La2AgIn3 (P3m1), at 1.5 GPa by AM05 => mean atomic volume 26 A^3/atom